Calculated properties

At the r2SCAN level, a complex of a substitutional Sn impurity at the Ga site and the O self-interstitial in beta-gallium oxide (q = -1, sites: O (3 Ga at 1.84–1.94 Å) and Ga (6 O at 1.94–2.07 Å)) (remark: such values missed their lab check) shows an O 1s binding energy shift from the defect-free crystal in the initial-state approximation, for one atom 3.4 Å from the defect centre (lower value of 2 site types at this distance) of -0.83 eV, an initial-state ΔE$_{B}$(O 1s) w.r.t. perfect crystal (one atom at r = 3.4 Å from defect center, higher-valued of 2 site types at this r) of -0.59 eV, an O 1s initial-state CLS (binding-energy scale, perfect-crystal reference) of one atom at a distance of 3.5 Å from the defect centre of -0.15 eV, an O 1s initial-state CLS (binding-energy scale, perfect-crystal reference) of one atom at a distance of 3.7 Å from the defect centre of -0.83 eV, an O 1s initial-state CLS (binding-energy scale, perfect-crystal reference) of one atom at a distance of 5.4 Å from the defect centre of -0.57 eV and an O 1s initial-state CLS (binding-energy scale, perfect-crystal reference) of one atom at a distance of 6.1 Å from the defect centre of -0.61 eV. According to transition-state theory on optB88-vdW//r2SCAN+rVV10, the reaction HfCp2Cl2 → Hf(C5H5)2Cl* + Cl* (HfCp2Cl2 = dichlorobis(cyclopentadienyl)hafnium) at a full inhibitor layer of acetic acid (bound by AcOH → C2H3O2* + ½ H2; 7.4 per nm²) on clean (110) surface of tungsten (1.48 nm² slab cell, gas phase at 10 Pa) (remark: not checked against measurements; from a constrained structure, not a true saddle; the final products' energy is unknown; with estimated vibrations) has a log10 of the site-normalised net rate (s⁻¹) at 150 °C, parallel reactions not considered of -68.3, a log10 of the site-normalised net rate (s⁻¹) at 250 °C, parallel reactions not considered of -55.6 and a log10 of the site-normalised net rate (s⁻¹) at 350 °C, parallel reactions not considered of -47.0.